Simulation summary

1. hydroxylated (101) face of α-cristobalite SiO$_2$ with 4.9 OH nm⁻² present as single silanols, band of the O-H stretch of OH bonded to C and Hf (one mode per cell) at the reacting site after the step O-HfCl3* + glycol → O-HfCl2(OCH2CH2OH)* + HCl (earlier: HfCl4 binds at O-H and loses Cl as HCl), 1.6 nm² cell: r²SCAN+rVV10 (remark: not checked against measurements; the product may have lower forms) surface-normal component of the infrared intensity per cell 41 km/mol